At the optB88-vdW level, a two-dimensional crystal of PtSSe [P-3m1, #164] (3L) (remark: doubtful) shows an EA of 4.50 eV. According to HSE06 hybrid DFT, BaCuAgO$_{2}$ [C2/c, #15] has an absorption edge at α = 10 μm⁻¹ of 3.571 eV, an optical reflectance for 589 nm light of 15.75 %, a refractive index at 589 nm of 2.316, an optical constant k at λ = 589 nm of 0.000, a refractive index at 193 nm of 1.961 and an optical constant k at λ = 193 nm of 1.248. According to DFT (PBEsol), Pd$_{5}$AuIn$_{4}$ [P4/mmm, #123] has a density of states within about 0.4 eV of the Fermi energy of 0.342 states/eV per atom. According to DFT (PBEsol), a neutral Au monovacancy (next to 2 Au, 6 Ni and 4 Sn) in Ni$_{3}$Au$_{2}$CuSn$_{2}$ [Pm, #6] (32-atom host supercell, chemical potentials taken from the elemental phases) has a ΔE$_{f}$ of 0.33 eV. At the HSE06 hybrid DFT level, Ti3InN [R-3m] shows a calculated band-gap energy of 0.00 eV. At the optPBE-vdW level, a neutral La monovacancy in Ca$_{2}$La$_{3}$Sn$_{3}$ [P6$_{3}$/mcm, #193] (cell size N$_{atoms}$ = 32) shows a density of states within about 0.4 eV of the Fermi energy of 0.505 states/eV per atom. According to DFT (PBEsol), a (10-11)-oriented surface of Ta$_{6}$Al$_{7}$ [R-3m, #166] (13.1 Å thick) has a surface formation energy of 2.20 J m⁻². At the r²SCAN+SOC level, the (001) surface of TaW5Mo6 [Immm] (20.1 Å film) shows a vacuum work function of 4.70 eV.